DFT results

Within r2SCAN+D3(BJ)-ATM, the (010) surface of Sr2GeO4 (Fddd) (7.8 Å film) is found to have a conduction band minimum below the vacuum level of 2.5 eV.
A neutral missing Ta atom (site 1 of 2) in NbTaHfC3 (#156) (supercell size: 48 atoms, reference: pure elements) was studied in optPBE-vdW (remark: doubtful: it includes the strain energy of another functional's geometry), where its defect formation energy equals 5.1 eV.
TaNO (110) (#109) (slab thickness = 9.7 Å) was studied in vdW-DF2, where its VBM depth below vacuum equals 6.7 eV.
An isolated sheet of PtHfS3Se (#6) (1L) was studied in MS-PBEl, where its effective mass of electrons equals 0.39 mₑ.
An isolated sheet of Zr2SeTe3 (#164) (1L) was studied in DFT (LDA) (remark: doubtful: it includes the strain energy of another functional's geometry), where its heat of formation equals -0.9 eV per atom.
Within PET-OMat-S (machine-learned potential), Al2Zn2Ca (#139) is found to have a cell volume per atom of 19 Å3/atom.
Within DFT-HSE06, a Zr-on-Sc substitution (6-fold site) in Sc7Cl12 (#148) (substitution level 1/14) is found to have a substitution energy of 1.2 eV.
ZnCu2O4 (#227) was studied in MN15-L, where its maximum local spin moment equals 0.946 μ_B.
A Ge-on-Al substitution (site 2 of 7) in Al4W (#8) (substitution level 1/24) was studied in DFT-PBEsol, where its near-Fermi-level density of states (DOS, window half-width ≈ 0.4 eV) equals 0.286 states/eV per atom.
Within mBEEF, GaNi2Y2 (010) (#71) (slab thickness = 13.2 Å) is found to have a near-Fermi-level density of states (DOS, window half-width ≈ 0.2 eV) of 0.781 states/eV per atom.
ZnHg2O3 (100) (#36) (slab thickness = 15.8 Å) was studied in DFT-PBEsol, where its conduction band minimum below the vacuum level equals 5.1 eV.
Within rSCAN, Al substituting for Ga (5-fold site) in Ca2Ir4ZnGa3 (P-4m2) (16.7% Al) is found to have a near-Fermi-level density of states (DOS, window half-width ≈ 0.4 eV) of 0.345 states/eV per atom.
A (110)-oriented slab of Pd2RuHf3 (thickness ≈ 9 Å, Pt substituted for the outermost Pd) was studied in DFT-HSE06, where its vacuum work function equals 4.0 eV.
In3AsSSe2 (100) (#31) (slab thickness = 10.3 Å) was studied in DFT-PBEsol, where its surface energy γ equals 0.4 J m⁻².
Within DFT-HSE06, ZnCu4La5 (101) (#123) (slab thickness = 10.6 Å) is found to have a vacuum work function of 3.0 eV.
The (10-10) surface of Mg3Ir2RhGa3 (P-62m) (18.8 Å film) was studied in DFT-r2SCAN, where its average nearest-neighbor distance ⟨d_NN⟩ equals 2.596 Å, its film thickness (nucleus to nucleus) equals 17.45 Å and its shortest interatomic contact equals 2.472 Å.